Calculated properties

Y2AlN3 [P-3m1, no. 164], P = 8 GPa by GLLB-SC -> theoretical smallest direct gap 2.725 eV
niobium monoarsenide (NbAs) [I4_1md, no. 109], -1% biaxial strain parallel to (001) by DFT-PBEsol -> strain normal to the (001) plane 1.084 %
ordered Ge1.5Si1.5N4 [C2, no. 5], under uniaxial strain of +2.4% in the [001] direction, other dimensions fixed by DFT-PBEsol (remark: without LO-TO splitting) -> highest zone-center phonon frequency 881 cm⁻¹
Ga2AlSb3 [Imm2, no. 44], P = 6 GPa by DFT-PBE (remark: without LO-TO splitting) -> highest zone-center phonon frequency 342 cm⁻¹
Na2AuInP2 [P-4m2], on the lattice of Na2AgInP2 by MS2 -> theoretical band gap 0.00 eV
tungsten monophosphide (WP) [P-6m2, no. 187] by rSCAN -> density of states within about 0.2 eV of the Fermi level 0.372 states/eV per atom, mean Fermi velocity 6.927 10⁵ m/s
ordered In0.5Ga0.25Al0.25P [R3m, no. 160] by DFT (LDA) -> formation energy -0.32 eV per atom
InB3N3P [Pmm2, no. 25] by PBE+D3(BJ) -> lowest optical phonon at the zone centre (negative if imaginary) -162.3 cm⁻¹
Cu3HgC [Pm-3m, no. 221], -1.2% biaxial strain parallel to (001) by DFT-PBE -> density of states within about 0.2 eV of the Fermi level 0.305 states/eV per atom, energy relative to the unstrained cell 2.786 meV/atom, mean in-plane stress, positive in tension -3.035 GPa
24R-SiC [R3m], at 16 GPa by DFT-PBE -> mean electron effective mass 0.46 electron masses [measured: SiC (α, wurtzite, P63mc) at ambient pressure: electron mass = 0.6 m_e]
ordered Al0.2Ga0.8As [R3m, no. 160] by MACE-MPA-0 (machine-learned potential) -> lowest optical phonon at the zone centre (negative if imaginary) 41.72 cm⁻¹
TiSi2O6 [C2, no. 5], +2% biaxial strain parallel to (100) by DFT-r2SCAN -> static dielectric constant 5.3